| Compound | Symmetry | System | Method | Calculated energy of the lowest optically active exciton (with E_g from G0W0) [eV] |
|---|---|---|---|---|
| Sr₃Ga₄O₉ | P-1 | - | the Bethe-Salpeter equation (on r2SCAN's bands, from G0W0's gap) | 5.05 |
| monoclinic wolframite ScNbO₄ | - | - | the Bethe-Salpeter equation (on r2SCAN's bands, from G0W0's gap) | 4.81 |
| β-ZnMoO₄ | - | - | the Bethe-Salpeter equation (on r2SCAN's bands, from G0W0's gap) | 3.22 |
| MgZrO3 | R-3 | gap: G0W0 | the Bethe-Salpeter equation (on r2SCAN's bands, from G0W0's gap) | 5.95 |
| Cs₂TiGe₃O₉ | P6₃/m | - | the Bethe-Salpeter equation (on r2SCAN's bands, from G0W0's gap) | 4.63 |
| HgAsO₃ | P-31m | - | the Bethe-Salpeter equation (on r2SCAN's bands, from G0W0's gap) | 3.42 |
| melilite-type Ba₂MgGe₂O₇ | - | - | the Bethe-Salpeter equation (on r2SCAN's bands, from G0W0's gap) | 5.99 |
| layered LiCoO₂ | - | - | the Bethe-Salpeter equation (on r2SCAN's bands, from G0W0's gap) | 2.49 |